{"compound": "beta-Ga2O3", "space_group": "C2/m", "system": "C on O's site next to Cl on O's site, charge 0, spin 1/2, on the O site with 3 Ga at a mean 1.91 Å and the O site with 4 Ga at a mean 2.01 Å, about Cs symmetry, nucleus: Ga with 5 O at 1.91 to 2.09 Å and 1 C at 2.19 Å, 2.19 Å from the atom with the most spin", "method": "DD-PBE0 on HSE06 geometries", "remark": "this charge is never the stable one", "⁶⁹Ga quadrupole coupling constant [MHz]": 10.8, "spin-up minus spin-down electron count in the atom's Voronoi cell [electrons]": 0.087}
{"compound": "fluorite calcium fluoride", "system": "interstitial Si atom (Si_i), in the lowest form on its migration path", "method": "HSE06", "remark": "a rival form or path lies close; not checked against measurements", "relaxation volume in charge state 0 [Å3]": 33.8}
{"compound": "dissociation of adsorbed AlHI2 into AlI2* and H* on Al-terminated NiAl(100)", "method": "harmonic transition-state theory on r2SCAN+rVV10//rev-vdW-DF2", "remark": "the same calculation in rev-vdW-DF2 missed its lab check on barriers", "log10 of the forward rate coefficient in s⁻¹ at 200 °C": 8.9, "log10 of the forward rate coefficient in s⁻¹ at 300 °C": 9.6, "log10 of the forward rate coefficient in s⁻¹ at 400 °C": 10.0, "log10 of the reaction probability per gas-surface collision at 300 °C": 0.0}
{"compound": "adsorbate-free Ru(0001)", "system": "band of the antisymmetric deformation of CH3 bonded to C (2 modes per cell) at the reacting site before the step Et* + H* → C2H6 (earlier: C2H6 dissociates at a bond to H), 1.0 nm² cell", "method": "PBEsol", "remark": "not checked against measurements", "out-of-plane IR intensity per cell [km/mol]": 2.2}
{"compound": "3C-silicon carbide", "space_group": "F-43m, No. 216", "system": "Zn replacing Si (Zn_Si), net spin 2 μB at charge 0 and 1 μB at charge -1", "method": "HSE06 + one-dimensional multiphonon theory", "remark": "the carrier changes its orbital on the way; from an extrapolated curve; other routes probably dominate; such values missed their lab check badly, and real capture can be far faster", "hole-capture cross section of the -1 charge state at 300 K, direct multiphonon process [cm²]": 7e-16, "hole-capture cross section of the -1 charge state at 150 K, direct multiphonon process [cm²]": 9.2e-16, "hole-capture cross section of the -1 charge state at 450 K, direct multiphonon process [cm²]": 8e-16, "hole capture coefficient C_p at 300 K by direct multiphonon capture, initial charge state -1 [cm³/s]": 6.2e-09, "thermal activation energy of σ_p near 300 K, hole capture by the defect in charge state -1 [eV]": 0.00}
{"compound": "amorphous In-Zn oxide (In:Zn = 1:5)", "system": "O atom (bonded to 4 Zn; 3.46 Å from the defect) at an O vacancy (charge +2; the missing O was bonded to 4 Zn; nearest metals Zn at 2.0 Å, Zn at 2.1 Å, Zn at 2.3 Å, Zn at 2.5 Å and Zn at 3.3 Å)", "method": "LAK on r2SCAN geometries", "remark": "such values missed their lab check; a learned potential made the glass; includes a lasting rearrangement of the glass", "¹⁷O NMR quadrupolar coupling parameter C_Q [MHz]": -2.79}
{"compound": "the reaction CH3OH* → CH3* + OH* on Ir(211) precovered with 9.1 CO per nm²", "system": "1.09 nm² cell", "method": "optB88-vdW//rev-vdW-DF2", "remark": "the same calculation in rev-vdW-DF2 missed its lab check on clean surfaces' barriers; only an estimate, as no saddle converged", "activation energy (E_a) relative to the adsorbed reactant state [eV]": 1.86, "reverse barrier height, E_b,rev, from products at infinite separation on the surface [eV]": 1.43, "transition-state energy relative to the gas-phase reactant [eV]": 1.18, "E_TS(covered) − E_TS(clean), both relative to the gas phase [eV]": 0.68}
{"compound": "In-Ga-Zn oxide (amorphous, 4:1:1 metal atomic ratio)", "system": "In atom (neighbours O at 2.14, 2.21, 2.21, 2.21, 2.28 and 2.29 Å; nearest metal Ga at 3.05 Å; 3.4 Å from the defect) at interstitial H (charge +1; as a hydroxyl; nearest metals Zn at 2.3 Å, Ga at 2.5 Å, In at 2.6 Å, In at 3.4 Å and In at 3.4 Å)", "method": "r2SCAN", "remark": "not checked against measurements; a learned potential made the glass; includes a lasting rearrangement of the glass; without the cell's charged background, about 0.2 eV higher per unit of positive charge; with the core hole its sign may differ", "initial-state In 1s core-level shift (CLS) from the mean In binding energy in the defect-free film [eV]": 0.17, "change in the atom's initial-state In 1s binding energy on introducing the defect [eV]": -0.28}
{"compound": "organosilicate glass (SiCOH) with one methyl group to each Si (modelled as Si22C22O33H66)", "system": "reaction Si-CH3 + HBr → Si-Br + CH4 of one molecule with one Si-CH3 bond, at one 1.84 Å bond picked as typical, with the attacked Si bonded to 3 O and 1 C, and the leaving C to 3 H and 1 Si at angles of 109°, 112° and 112° to the bond", "method": "r2SCAN+rVV10", "remark": "this method missed its lab check on reaction energies; the glass is a bond-switching model", "Δ_rG at 25 °C and gas partial pressures of 1 bar each, with the by-product released as a gas [eV]": -0.91, "Δ_rG at 400 °C and gas partial pressures of 1 bar each, with the by-product released as a gas [eV]": -0.87, "Δ_rG at 900 °C and gas partial pressures of 1 bar each, with the by-product released as a gas [eV]": -0.80}
{"compound": "Si(100)-(2×1), with one H on each dimer atom", "system": "reaction Si-H* + AlEt3 → Si-Et* + AlHEt2 (ligand's swap with surface hydrogen), 1.18 nm² cell", "method": "r2SCAN+rVV10", "remark": "so low a frequency is only rough", "lower limit on ν_i of the TS imaginary mode [cm⁻¹]": 193}
{"compound": "Cl elimination from cyclo[C(CH3)(SiCl3)CHCHCHCH]* to cyclo[C(CH3)(SiCl2)CHCHCHCH]* + Cl* on HfSi(210) with Si termination (axes b < c < a)", "method": "optB88-vdW//rev-vdW-DF2", "remark": "not checked against measurements", "energy of reaction with all species adsorbed separately [eV]": -2.00}
{"compound": "α-cristobalite SiO2(101) with a single-silanol density of 4.9 nm⁻²", "system": "reaction O-TaCl4* + H2 → O-TaHCl3* + HCl (co-reactant's ligand exchange; following O-H* + TaCl5 → O-TaCl4* + HCl; the grafted Ta is bonded to one O and one OH of the surface), 1.63 nm² cell", "method": "r2SCAN+rVV10", "zero-point energy correction to the activation barrier from the adsorbed state [eV]": 0.05, "zero-point correction to E_TS − E(separated reactants) [eV]": 0.09, "ZPE correction to E_ads (before reaction) [eV]": 0.04, "zero-point vibrational energy (ZPVE) correction to the energy of reaction, from separated reactants to separated products [eV]": 0.06}
{"compound": "Mo (molybdenum)", "space_group": "Im-3m, No. 229", "system": "brittle cleavage on a (100) plane containing an interstitial carbon layer, 2.52 C per nm² or 1 per 4 primitive cells of the plane, neutral cell, cut between atomic planes 1.58 Å apart", "method": "r2SCAN+rVV10 on r2SCAN geometries", "remark": "not checked against measurements; r2SCAN probably overstates the clean faces' magnetism", "change in rigid work of separation per C atom relative to the pure crystal [eV]": -1.80, "ideal cleavage strength (rigid separation, estimated at the opening where the r2SCAN stress peaks) [GPa]": 41.8, "relative change in peak traction compared with the pure crystal, estimated at the r2SCAN peak opening [%]": -6.2}
{"compound": "InP (indium phosphide)", "system": "Ce replacing In (Ce_In)", "method": "r2SCAN+rVV10", "net atomic charge of Ce from Bader analysis, defect charge state +1 [e]": 1.73, "net atomic charge of Ce from Bader analysis, defect charge state 0 [e]": 1.65}
{"compound": "planar-constrained hexagonal h-AlN doped with Si on 6.25% of cation sites and charge-balanced by 2.08% cation vacancies", "system": "clamped to the wurtzite phase's (0001) plane at 0% biaxial strain, one quasi-random Al44Si3N48 cell", "method": "PBEsol", "remark": "not checked against measurements", "unit-cell dimension a [angstrom]": 3.104, "c-axis lattice constant [angstrom]": 4.419}
{"compound": "regular Si-O bond near the interface of SiO2-covered polar 4H-SiC faces (model 3)", "system": "0.2 Å into the amorphous SiO2 from interface 1, the Si face, (0001), of 4H-SiC against SiO2, total charge 0, reaction: Si-O + NH3 → Si-NH2 + H-O", "method": "RPBE", "remark": "one path at one site in one model; the bonds that change differ from those named; not checked against measurements", "energy barrier from the initial state to the transition state [eV]": 1.86, "backward barrier [eV]": 1.12, "ΔE_rxn [eV]": 0.74}
{"compound": "near-interfacial N-on-O defect (H added) in Al2O3 (amorphous) on In2O3(001) (bixbyite)", "system": "7.2 Å into the bixbyite In2O3 from interface 1", "method": "HSE06", "remark": "one site in one model; the passivant doesn't stay bonded at the defect; includes a wider rearrangement of the stack; an unsure charge correction; its depth differs with its charge; this method missed its lab check", "charge-transition level (+5/0) above the valence band edge of bixbyite In2O3 [eV]": 1.36}
{"compound": "alpha-alumina", "space_group": "R-3c, No. 167", "system": "interstitial Ni atom (Ni_i), charge +3, spin 1/2, about Ci symmetry, nucleus: O with 4 Al at 1.84 to 1.99 Å, 4.63 Å from the atom with the most spin, mean of 2 alike", "method": "HSE06", "¹⁷O Fermi contact term [MHz]": -1.55, "A_dip(¹⁷O) (A∥ = A_iso + 2A_dip) [MHz]": -0.70, "quadrupolar coupling constant χ of oxygen-17 [MHz]": 2.38, "η": 0.54, "spin-up minus spin-down electron count in the atom's Voronoi cell [electrons]": 0.004, "site-projected net spin of p character (PAW sphere) [electrons]": 0.003}
{"compound": "freestanding (110)-oriented rutile TiO2 (P42/mnm) film 6 cation layers thick", "system": "2×1 cell, bare, doped with 1 Mg for Ti and 1 O vacancy per 38 Å² cell, dopants in the second cation layer", "method": "PBEsol on r2SCAN+rVV10 geometries", "remark": "the same calculation in r2SCAN+rVV10 missed its lab check", "E_seg, energy with the dopant at the segregated site minus that with it at the film center [eV per Mg]": 0.076}
{"compound": "reaction Mo(CH3NCH2)(N(CH3)2)* → Mo(N(CH3)2)* + CH3NCH2* on Si-terminated Mo3Si(110) precovered with 14.8 Si per nm²", "system": "1.35 nm² cell", "method": "rev-vdW-DF2", "remark": "the layer has a lower arrangement that the search missed; the saddle has no imaginary mode on a rigid slab", "r(Mo···N) of the scissile bond in the transition structure [angstrom]": 3.62, "Bader charge on the adsorbate in the transition state (net) [e]": -1.05, "ZPE(TS) − ZPE(reactant state) [eV]": -0.04}
{"compound": "p(2×2) asymmetric-dimer phase of clean Si0.5Ge0.5(100)", "system": "Hf atom (in C9H17HfN2; bonded to 2 N and 5 C, and to Ge of the surface) of reacted HfCp(NMe2)3 (split into C9H17HfN2 (on Ge) and C2H6N (on Si)), coverage 0.82 per nm²", "method": "PBEsol ΔSCF on r2SCAN+rVV10 geometries", "remark": "its lab check passed, but had no case like this; one random arrangement of the alloy; its calibration, in a metal, may not carry over; other products may be lower; less sure for a transition metal in a compound", "Hf 4f7/2 core ionization energy (relative to the vacuum level of the surface with no adsorbate, calibrated using one experimental peak) [eV]": 20.18}
{"compound": "Si on W's site in amorphous W50Si20N30", "system": "mean over sites", "method": "PBEsol on r2SCAN geometries", "remark": "not checked against measurements; a learned potential made the glass", "substitution energy relative to bulk Si and bulk W [eV]": 0.33}
{"compound": "ordered Mg0.5Zn0.5O", "space_group": "Pmc2_1, No. 26", "system": "Na replacing Mg (Na_Mg), an ordered alloy", "method": "DD-RSH-CAM", "remark": "this method missed its lab check on levels", "0–0 transition energy for electron capture starting from charge state 0 [eV]": 3.45, "reorganisation energy λ for electron capture by a centre of charge 0 [eV]": 1.23, "average phonon energy for electron capture in charge state 0 [meV]": 49, "lower bound on the electron–phonon coupling strength (Huang–Rhys S) for electron capture at defect charge 0": 24.9, "classical activation energy for non-radiative electron capture by a centre of charge 0 [eV]": 1.01, "E_em (radiative e⁻ capture, initial charge 0) [eV]": 2.23}
{"compound": "a shorted capacitor of polar (Pca21) HfO2 (001) between W(110) electrodes", "system": "8 cation planes thick, bcc W strained to fit the film, abrupt single-domain model, polarization counted from cubic fluorite, with 1/2 N added for each outermost cation at its top interface, polarized away from the top interface", "method": "PBEsol with a finer k-mesh on r2SCAN+rVV10 geometries", "remark": "not checked against measurements; includes any change in the interface's reconstruction", "ΔE(stoichiometric → N-rich interface), with N taken from N2 at 0 K, uncorrected [eV per N added]": -2.14}
{"compound": "the reaction cyclo[CH(SiCl)CHCHCHCH]* → cyclo[CH(Si)CHCHCHCH]* + Cl* on Sc/Si-terminated ScSi(010) (axes c < a < b)", "method": "r2SCAN+rVV10//rev-vdW-DF2", "remark": "not checked against measurements", "energy of reaction with all species adsorbed separately [eV]": -2.07}
{"compound": "single Nb atom inserted into an amorphous SiN:H network with 20 at.% H", "system": "charge +2, Fermi level at mid-gap, mean over cells' lowest sites", "method": "r2SCAN", "remark": "not checked against measurements; the glass is a bond-switching model", "dissolution energy relative to bulk Nb [eV]": 2.54, "solution energy relative to an isolated Nb atom [eV]": -3.88}
{"compound": "HfO2 (hafnium oxide)", "space_group": "Pca2_1, No. 29", "system": "C replacing O (C_O), on the O site with 4 Hf neighbours at a mean 2.18 Å, net spin 1 μB at charge +5 and 0 μB at charge +4", "method": "DD-r2SCAN", "remark": "it has rearranged away from the named sites; one charge is never the lowest (negative U); an unsure charge correction; a lower structure may be missing; such values missed their lab check", "energy released on relaxing charge state +5 from the equilibrium geometry of charge state +4 to its own [eV]": 1.64, "Huang–Rhys factor in charge state +5, starting from the geometry of charge state +4": 36, "energy of the effective phonon mode at charge +5, 1D configuration coordinate for the +5/+4 transition [meV]": 41, "energy released on relaxing charge state +4 from the equilibrium geometry of charge state +5 to its own [eV]": 1.73, "Huang–Rhys factor in charge state +4, starting from the geometry of charge state +5": 35, "energy of the effective phonon mode at charge +4, 1D configuration coordinate for the +5/+4 transition [meV]": 45}
{"compound": "zinc-blende GaAs", "space_group": "F-43m", "system": "Te on As's site next to a vacancy of As, net spin 0 μB at charge +2 and 1 μB at charge +1", "method": "DD-r2SCAN + one-dimensional multiphonon theory with HSE06 coupling", "remark": "one charge is never the lowest (negative U); one vibration describes it poorly; such values missed their lab check badly, and real capture can be far faster", "hole-capture cross section of the +1 charge state at 300 K, direct multiphonon process [cm²]": 1.7e-15}
{"compound": "Ni (nickel)", "space_group": "Fm-3m, No. 225", "system": "interstitial B atom (B_i), ferromagnetic, most stable site, B next to 6 Ni, B taken from B2H6 with release of H2", "method": "RPBE", "remark": "this method missed its lab check on heats of solution", "dissolution energy neglecting zero-point vibrations [eV]": 0.27, "E_sol (with ZPE) [eV]": -0.04}
{"compound": "GaP (gallium phosphide)", "system": "interstitial C atom (C_i), charge +1, 1 unpaired electron, no free-carrier scattering", "method": "r2SCAN + T-matrix and Boltzmann transport", "remark": "this method missed its lab check on dopants that give free carriers; the defect's scattering is probably a little low; leaves out scattering by the defect's spin or reorientation", "phonon thermal conductivity at 300 K and a defect density of 1 × 10¹⁷ cm⁻³ [W/m-K]": 103, "κ_ph (T = 300 K, n_def = 1 × 10¹⁸ cm⁻³) [W/m-K]": 97.5, "k_L (300 K, defect conc. 1e19 cm⁻³) [W/m-K]": 71.8, "lattice thermal conductivity at 300 K for a defect concentration of 1 × 10²⁰ cm⁻³ [W/m-K]": 36.2, "lattice thermal conductivity (LTC) with 1 × 10^21 defects/cm^3 at T = 300 K [W/m-K]": 15.5}
{"compound": "OH adsorbed on amorphous Ta2O5 with 4.7 OH per nm²", "system": "coverage 0.79 per nm², intact", "method": "r2SCAN+rVV10", "remark": "not checked against measurements; one small patch, and a learned potential made the glass; the surface is metastable, as it has a lower form; at best metastable, as a reacted form is lower in r2SCAN+rVV10", "adsorption energy, negative when adsorption is favourable [eV]": -1.27}
{"compound": "ZrSiO4", "space_group": "I41/amd", "system": "N on O's site next to a vacancy of O, charge 0, spin 1/2, about Cs symmetry, nucleus: Si with 4 O at 1.63 to 1.65 Å, 5.54 Å from the atom with the most spin", "method": "HSE06", "remark": "this charge is never the stable one", "spin-up minus spin-down electron count in the atom's Voronoi cell [electrons]": 0.003, "s-orbital spin population in the atom's PAW sphere [electrons]": 0.001, "site-projected net spin of p character (PAW sphere) [electrons]": 0.001, "d-projected spin magnetization within the atom's PAW sphere [electrons]": 0.001}